gaseous BiO⁺, singlet, cation of: bismuth monoxide; ωB97X-D3(BJ); Bi–O interatomic distance: 1.829 angstrom